First-principles data

InGaZnO$_4$ with an amorphous structure, Ga atom (bonded to 4 O; 3.22 Å from the defect) at an O vacancy holding one H (charge -1; as H on metal; the missing O was bonded to 2 In, 1 Ga and 1 Zn; nearest metals In at 2.1 Å, Ga at 2.1 Å, Zn at 2.2 Å, In at 2.3 Å and Zn at 3.3 Å) by r²SCAN (remark: not checked against measurements; a learned potential made the glass; it may ionize in a larger cell; metals trap two of the electrons, and in HSE06 such forms are almost never as stable as charge +1; without the cell's charged background, about 0.2 eV higher per unit of positive charge; with the core hole its sign may differ) → Ga 1s XPS binding energy shift (initial-state approximation) referenced to the mean of all Ga sites in the defect-free film 0.07 eV, initial-state Ga 1s core-level binding energy shift relative to the same atom in the defect-free structure 0.00 eV
amorphous 1:3:2 indium-gallium-zinc oxide, Ga atom (neighbours O at 1.89, 1.90, 1.98 and 2.08 Å; H at 1.83 Å; nearest metal Zn at 2.87 Å; 1.76 Å from the defect) at an O vacancy holding one H (charge -1; as H on metal; the missing O was bonded to 2 In and 1 Ga; nearest metals Ga at 1.8 Å, In at 1.8 Å, In at 2.0 Å, Ga at 3.2 Å and Ga at 3.2 Å) by r²SCAN (remark: not checked against measurements; a learned potential made the glass; it may ionize in a larger cell; metals trap two of the electrons, and in HSE06 such forms are almost never as stable as charge +1; without the cell's charged background, about 0.2 eV higher per unit of positive charge; with the core hole its sign may differ) → Ga 1s XPS binding energy shift (initial-state approximation) referenced to the mean of all Ga sites in the defect-free film 0.50 eV, initial-state Ga 1s core-level binding energy shift relative to the same atom in the defect-free structure 0.29 eV
amorphous 1:2:1 indium-gallium-zinc oxide, Ga atom (bonded to 4 O and 1 H; to 5 O without the defect; 1.86 Å from the defect) at interstitial H (charge -1; as H on metal; nearest metals Zn at 1.7 Å, Ga at 1.9 Å, Zn at 2.6 Å, Ga at 2.9 Å and In at 3.0 Å) by r²SCAN (remark: not checked against measurements; a learned potential made the glass; usually not the lowest form at this charge; includes a lasting rearrangement of the glass; without the cell's charged background, about 0.2 eV higher per unit of positive charge; with the core hole its sign may differ) → Ga 1s XPS binding energy shift (initial-state approximation) referenced to the mean of all Ga sites in the defect-free film -0.41 eV, initial-state Ga 1s core-level binding energy shift relative to the same atom in the defect-free structure -0.13 eV
Ga$_2$O$_3$ with an amorphous structure, Ga atom (bonded to 5 O; 2.54 Å from the defect) at interstitial H (charge -1; as a hydroxyl; nearest metals Ga at 2.4 Å, Ga at 2.4 Å, Ga at 2.5 Å, Ga at 2.8 Å and Ga at 3.2 Å) by r²SCAN (remark: not checked against measurements; a learned potential made the glass; metals trap two of the electrons, and in HSE06 such forms are almost never as stable as charge +1; includes a lasting rearrangement of the glass; without the cell's charged background, about 0.2 eV higher per unit of positive charge; with the core hole its sign may differ) → Ga 1s XPS binding energy shift (initial-state approximation) referenced to the mean of all Ga sites in the defect-free film 0.46 eV, initial-state Ga 1s core-level binding energy shift relative to the same atom in the defect-free structure 0.11 eV
amorphous 4:1:1 indium-gallium-zinc oxide, Ga atom (bonded to 5 O; 2.96 Å from the defect) at an O vacancy holding one H (charge -1; as H on metal; the missing O was bonded to 2 In and 2 Ga; nearest metals Ga at 1.8 Å, Ga at 2.2 Å, In at 2.3 Å, In at 2.3 Å and Ga at 3.4 Å) by r²SCAN (remark: not checked against measurements; a learned potential made the glass; the structure isn't a minimum in HSE06; it may ionize in a larger cell; metals trap two of the electrons, and in HSE06 such forms are almost never as stable as charge +1; without the cell's charged background, about 0.2 eV higher per unit of positive charge; with the core hole its sign may differ) → Ga 1s XPS binding energy shift (initial-state approximation) referenced to the mean of all Ga sites in the defect-free film 0.10 eV, initial-state Ga 1s core-level binding energy shift relative to the same atom in the defect-free structure -0.04 eV